We ran HISS on a v_Ag× center (14-fold site) in BaAg6P2 (P4/mmm, no. 123) (simulation box of 36 atoms) (remark: doubtful) and found that its N(E) within ~0.4 eV of EF is 0.172 states/eV per atom.